formula; system; functional; remark; result
Sc-doped layered hexagonal GaN (33.3% of cation sites, layers held flat); clamped to the wurtzite phase's (0001) plane at 0% biaxial strain, one quasi-random Ga32Sc16N48 cell; r2SCAN+rVV10; -; "mean Bader charge of Ga 1.68 e; mean Bader charge of Sc 1.88 e; mean Bader charge of N -1.75 e"
wurtzite GaN with Be on 8.33% of the cation sites and Ge on 8.33% of the cation sites; stress-free, one quasi-random Ga40Be4Ge4N48 cell; r2SCAN+rVV10; -; "mean Bader charge of Ga 1.66 e; mean Bader charge of Be 1.73 e; mean Bader charge of Ge 2.07 e; mean Bader charge of N -1.70 e"
Hf₀.₅Zr₀.₅O₂ in the centrosymmetric orthorhombic Pbcn structure with gallium substituting for 3.12% of the cations and fluorine for 1.56% of the anions; stress-free, one quasi-random Zr16Hf15GaO63F cell; r2SCAN+rVV10; -; "mean Bader charge of Ga 2.05 e; mean Bader charge of Hf 2.74 e; mean Bader charge of Zr 2.70 e; mean Bader charge of O -1.36 e; mean Bader charge of F -0.81 e"
polar orthorhombic (Pca21) Hf0.5Zr0.5O2 with Ga on 6.25% of the cation sites and compensating vacancies on 1.56% of the O sites; clamped to the polar phase's (001) plane at +1% biaxial strain, in its own lowest orientation, one quasi-random Hf15Zr15Ga2O63 cell; r2SCAN+rVV10; -; "mean Bader charge of Ga 2.00 e; mean Bader charge of Hf 2.73 e; mean Bader charge of Zr 2.69 e; mean Bader charge of O -1.35 e"
layered hexagonal (held flat) GaN with Lu on 8.33% of the cation sites; clamped to the wurtzite phase's (0001) plane at 0% biaxial strain, one quasi-random Ga44Lu4N48 cell; r2SCAN+rVV10; -; "mean Bader charge of Ga 1.69 e; mean Bader charge of Lu 1.96 e; mean Bader charge of N -1.71 e"
Ga+V co-substituted Hf₀.₅Zr₀.₅O₂ with the tetragonal P42/nmc structure (cation-site fractions: 9.38% Ga, 9.38% V); stress-free, one quasi-random Hf13Zr13Ga3V3O64 cell; r2SCAN+rVV10; the tetragonal cell is distorted, and is tetragonal only on average; "mean Bader charge of Ga 2.00 e; mean Bader charge of Hf 2.73 e; mean Bader charge of Zr 2.69 e; mean Bader charge of V 2.36 e; mean Bader charge of O -1.31 e"
wurtzite GaN with Zr on 12.5% of the cation sites and compensating vacancies on 4.17% of the cation sites; stress-free, one quasi-random Ga40Zr6N48 cell; r2SCAN+rVV10; -; "mean Bader charge of Ga 1.66 e; mean Bader charge of Zr 2.32 e; mean Bader charge of N -1.67 e"
wurtzite GaN with La on 4.17% of the cation sites; stress-free, one quasi-random Ga46La2N48 cell; r2SCAN+rVV10; -; "mean Bader charge of Ga 1.66 e; mean Bader charge of La 1.85 e; mean Bader charge of N -1.67 e"
zinc blende GaN with Li on 2.08% of the cation sites and Zr on 4.17% of the cation sites; stress-free, one quasi-random Ga45Zr2LiN48 cell; r2SCAN+rVV10; -; "mean Bader charge of Ga 1.65 e; mean Bader charge of Li 0.87 e; mean Bader charge of Zr 2.28 e; mean Bader charge of N -1.66 e"
zinc blende GaN with Sc on 25% of the cation sites; stress-free, one quasi-random Ga36Sc12N48 cell; r2SCAN+rVV10; -; "mean Bader charge of Ga 1.63 e; mean Bader charge of Sc 1.88 e; mean Bader charge of N -1.69 e"
zinc-blende-type GaN alloyed with Li and Zr at cation fractions of 4.17% and 8.33%, respectively; stress-free, one quasi-random Ga42Zr4Li2N48 cell; r2SCAN+rVV10; -; "mean Bader charge of Ga 1.64 e; mean Bader charge of Li 0.87 e; mean Bader charge of Zr 2.28 e; mean Bader charge of N -1.66 e"
zinc-blende-type GaN alloyed with Mg and Zr at cation fractions of 12.5% and 12.5%, respectively; stress-free, one quasi-random Ga36Mg6Zr6N48 cell; r2SCAN+rVV10; -; "mean Bader charge of Ga 1.63 e; mean Bader charge of Zr 2.27 e; mean Bader charge of Mg 1.69 e; mean Bader charge of N -1.72 e"
boron-doped wurtzite GaN (8.33% of cation sites); (0001) film at -2% biaxial strain, one quasi-random Ga44B4N48 cell; r2SCAN+rVV10; -; "mean Bader charge of Ga 1.67 e; mean Bader charge of B 2.22 e; mean Bader charge of N -1.72 e"
B1-phase GaN with Mg occupying 33.3% and Ta occupying 16.7% of cation sites; stress-free, one quasi-random Ga24Mg16Ta8N48 cell; r2SCAN+rVV10; -; "mean Bader charge of Ga 1.72 e; mean Bader charge of Ta 2.62 e; mean Bader charge of Mg 1.72 e; mean Bader charge of N -1.87 e"
zinc-blende-type Ga₀.₇₅Sc₀.₂₅N alloyed with Gd at a cation fraction of 2.08%; stress-free, one quasi-random Ga35Sc12GdN48 cell; r2SCAN+rVV10; -; "mean Bader charge of Ga 1.62 e; mean Bader charge of Sc 1.88 e; mean Bader charge of Gd 1.85 e; mean Bader charge of N -1.69 e"
orthorhombic antipolar Hf₀.₅Zr₀.₅O₂ (space group No. 61, Pbca) containing gallium on 12.5% and tantalum on 12.5% of its cation sites; stress-free, one quasi-random Hf12Zr12Ga4Ta4O64 cell; r2SCAN+rVV10; -; "mean Bader charge of Ga 2.02 e; mean Bader charge of Hf 2.73 e; mean Bader charge of Zr 2.69 e; mean Bader charge of Ta 3.04 e; mean Bader charge of O -1.33 e"
wurtzite GaN with Y on 33.3% of the cation sites; (0001) film at +3% biaxial strain, one quasi-random Ga32Y16N48 cell; r2SCAN+rVV10; -; "mean Bader charge of Ga 1.60 e; mean Bader charge of Y 2.00 e; mean Bader charge of N -1.73 e"
boron-doped wurtzite GaN (4.17% of cation sites); (0001) film at -3% biaxial strain, one quasi-random Ga46B2N48 cell; r2SCAN+rVV10; -; "mean Bader charge of Ga 1.67 e; mean Bader charge of B 2.24 e; mean Bader charge of N -1.70 e"
Lu-doped layered hexagonal GaN (50% of cation sites, layers held flat); stress-free, one quasi-random Ga24Lu24N48 cell; r2SCAN+rVV10; -; "mean Bader charge of Ga 1.62 e; mean Bader charge of Lu 1.95 e; mean Bader charge of N -1.78 e"
held-flat layered hexagonal GaN with 6.25% O substituting on the anion sublattice and 2.08% charge-compensating vacancies on the cation sublattice; stress-free, Ga47N45O3 cell; r2SCAN+rVV10; -; "mean Bader charge of Ga 1.72 e; mean Bader charge of N -1.71 e; mean Bader charge of O -1.34 e"
NaCl-type GaN with In substituting 4.17% of the cations; stress-free, one quasi-random Ga46In2N48 cell; r2SCAN+rVV10; -; "mean Bader charge of Ga 1.76 e; mean Bader charge of In 1.76 e; mean Bader charge of N -1.76 e"
Be and Ti co-doped wurtzite GaN (8.33% and 8.33% of cation sites, respectively); stress-free, one quasi-random Ga40Be4Ti4N48 cell; r2SCAN+rVV10; -; "mean Bader charge of Ga 1.66 e; mean Bader charge of Be 1.73 e; mean Bader charge of Ti 2.04 e; mean Bader charge of N -1.70 e"
wurtzite GaN with Y on 8.33% of the cation sites; stress-free, one quasi-random Ga44Y4N48 cell; r2SCAN+rVV10; -; "mean Bader charge of Ga 1.65 e; mean Bader charge of Y 2.00 e; mean Bader charge of N -1.68 e"
Zn and Ta co-doped wurtzite GaN (8.33% and 4.17% of cation sites, respectively); stress-free, one quasi-random Ga42Zn4Ta2N48 cell; r2SCAN+rVV10; -; "mean Bader charge of Ga 1.67 e; mean Bader charge of Zn 1.12 e; mean Bader charge of Ta 2.50 e; mean Bader charge of N -1.66 e"